Calculated properties

tetragonal CoPt12Re3 [P4/mmm] | DFT (PBEsol) | volume per atom 14.7 Å3/atom
MnCuCo4Sn2 [P4/mmm], +1.5% biaxial strain in the (001) plane | WC | magnetization M 0.71 μB per atom
trigonal GeS3Sn [P-31m] | r²SCAN+rVV10 | ρ_calc 4.161 g cm⁻³ | mean nearest-neighbour distance 2.330 Å | lattice parameter a 6.389 Å | c-axis lattice parameter 6.491 Å | mean first-shell distance at the S site 2.220 Å [experiment: GeS3Sn (monoclinic, P21/c): density = 3.879 g/cm³ (calculated from X-ray cell)]
tetragonal Br2CrFGa [P4/mmm], collinear AFM, moments changing sign from one (100) plane to the next | TASK | near-Fermi-level density of states (DOS, window half-width ≈ 0.4 eV) 0.187 states/eV per atom | maximum atom-resolved spin moment 3.845 μ_B
Hg2Cd3S3Se2 [Imm2] | r2SCAN meta-GGA | formation energy from the elements -0.54 eV atom⁻¹
B20 cobalt monosilicide, ε_biax = -1.5% in the (110) plane | DFT (PBEsol) | volume per atom 10.4 Å3/atom
orthorhombic CSiSn3 [Ima2], at 4 gigapascals | MS0 (remark: doubtful) | near-Fermi-level density of states (DOS, window half-width ≈ 0.2 eV) 0.288 states/eV per atom
tetragonal CoFe6Si [P4/mmm], ε_biax = +0.5% in the (110) plane | r2SCAN meta-GGA | magnetization M 2.05 μB per atom
EuCuSCl [P4/nmm] | DFT (PBEsol) | formation energy from the elements -1.39 eV atom⁻¹
Rh4CoAl5 [P4/mmm] | DFT-LDA | magnetization M 0.00 μB per atom
δ′-NbN [P63/mmc] | r2SCAN meta-GGA | near-Fermi-level density of states (DOS, window half-width ≈ 0.2 eV) 0.180 states/eV per atom | Fermi velocity averaged over the Fermi surface 4.542 10⁵ m/s
orthorhombic Pt10TaTi [Pmmm] | r2SCAN meta-GGA | mean nearest-neighbour distance 2.732 Å | lattice parameter a 3.905 Å | unit-cell parameter b 3.995 Å | c-axis lattice parameter 11.85 Å | average nearest-neighbor distance at the 12-coordinate Pt site 2.799 Å
hexagonal AgSn [P6/mmm] | r2SCAN meta-GGA (remark: doubtful) | near-Fermi-level density of states (DOS, window half-width ≈ 0.2 eV) 0.404 states/eV per atom
tetragonal Al2Au2Ba [P4/nmm] | DFT-LDA | near-Fermi-level density of states (DOS, window half-width ≈ 0.2 eV) 0.618 states/eV per atom
gamma-F6Na2U | r²SCANh | magnetization M 0.22 μB per atom
rhombohedral AlY4Zn2 [R-3m] | r2SCAN meta-GGA | formation energy from the elements -0.26 eV atom⁻¹
monoclinic Nb3S7TeW [Pm], at 4.5 gigapascals | HSE06 hybrid DFT | calculated bandgap 0.00 eV
VSe5 [Cmcm], spins ferromagnetic | HSE06+D3(BJ) | calculated bandgap 0.00 eV
rhombohedral Ag2I6Te [R-3] | optB88-vdW | lowest q = 0 optical phonon frequency ν_opt (minus sign if imaginary) 20.09 cm^-1
Cu3Au-type Cu3Pd, -0.75% uniaxial strain parallel to [110] | OFR2 | calculated bandgap 0.00 eV [experiment: unstrained Cu3Pd (Fm-3m): band gap = 0 eV (a metal, no gap)]
tetragonal AgCa2 [I4/mcm] | SCAN | near-Fermi-level density of states (DOS, window half-width ≈ 0.2 eV) 0.707 states/eV per atom
trigonal BrCl2K3 [P-3m1] | DFT (PBEsol) | ε(0) 5.3
Cu2Co3In3 [P-62m] | PET-OMat-S (machine-learned potential) | formation energy from the elements 0.27 eV atom⁻¹
FeSbTe [P21/c] | PET-OMat-S (machine-learned potential) | formation energy from the elements -0.13 eV atom⁻¹